InN5Ti3 (space group Pm) by r2SCAN → volume 14 Å3/atom